DFT results

1. TiFeRh2 (P4/mmm): r2SCAN+SOC magnetocrystalline anisotropy energy per unit volume 0.43 MJ/m³, magnetocrystalline energy 0.15 meV per magnetic atom
2. C14 Laves phase NbFe2 (P63/mmc): r2SCAN+SOC magnetocrystalline anisotropy energy per unit volume -0.14 MJ/m³, magnetocrystalline energy -0.018 meV per magnetic atom
3. ScFe2Pd9 (P4/mmm): r2SCAN+SOC magnetocrystalline anisotropy energy per unit volume -0.067 MJ/m³, magnetocrystalline energy -0.037 meV per magnetic atom
4. MnPd15Sb4 (P4/mmm): r2SCAN+SOC magnetocrystalline anisotropy energy per unit volume -0.024 MJ/m³, magnetocrystalline energy -0.048 meV per magnetic atom
5. FeRh3Ga2 (P4/mmm): r2SCAN+SOC magnetocrystalline anisotropy energy per unit volume -0.28 MJ/m³, magnetocrystalline energy -0.14 meV per magnetic atom
6. Ca3Cr2O7 (I4/mmm): r2SCAN+SOC magnetocrystalline anisotropy energy per unit volume 0.11 MJ/m³, magnetocrystalline energy 0.045 meV per magnetic atom
7. YZrFe6B4 (Pmmm): r2SCAN+SOC magnetocrystalline anisotropy energy per unit volume 0.55 MJ/m³, magnetocrystalline energy 0.076 meV per magnetic atom, magnetocrystalline anisotropy field μ₀H_A 1.7 T, dimensionless magnetic hardness (κ) 1.01, upper bound on (BH)_max 134 kJ/m³
8. Zr4FePt (I422): r2SCAN+SOC magnetocrystalline anisotropy energy per unit volume 0.43 MJ/m³, magnetocrystalline energy 0.32 meV per magnetic atom
9. CrOF (Cmcm): r2SCAN+SOC magnetocrystalline anisotropy energy per unit volume 0.017 MJ/m³, magnetocrystalline energy 0.0041 meV per magnetic atom
10. Sc3Fe4P4 (Immm): r2SCAN+SOC magnetocrystalline anisotropy energy per unit volume 0.13 MJ/m³, magnetocrystalline energy 0.031 meV per magnetic atom
11. MnB (Cmcm): r2SCAN+SOC magnetocrystalline anisotropy energy per unit volume 0.30 MJ/m³, magnetocrystalline energy 0.031 meV per magnetic atom, magnetocrystalline anisotropy field μ₀H_A 0.51 T, dimensionless magnetic hardness (κ) 0.42, upper bound on (BH)_max 386 kJ/m³
12. Co6Si2B (P-62m): r2SCAN+SOC magnetocrystalline anisotropy energy per unit volume 0.16 MJ/m³, magnetocrystalline energy 0.015 meV per magnetic atom
13. Ni2Rh4Sn2B (I4/mmm): r2SCAN+SOC magnetocrystalline anisotropy energy per unit volume -0.27 MJ/m³, magnetocrystalline energy -0.10 meV per magnetic atom
14. MnNi2PdPt (P21/m): r2SCAN+SOC magnetocrystalline anisotropy energy per unit volume 1.20 MJ/m³, magnetocrystalline energy 0.17 meV per magnetic atom, magnetocrystalline anisotropy field μ₀H_A 2.8 T, dimensionless magnetic hardness (κ) 1.14, upper bound on (BH)_max 233 kJ/m³
15. YMnSi (Pnma): r2SCAN+SOC magnetocrystalline anisotropy energy per unit volume 0.070 MJ/m³, magnetocrystalline energy 0.025 meV per magnetic atom
16. Mn3CoIr12 (P4/mmm): r2SCAN+SOC magnetocrystalline anisotropy energy per unit volume -4.16 MJ/m³, magnetocrystalline energy -1.4 meV per magnetic atom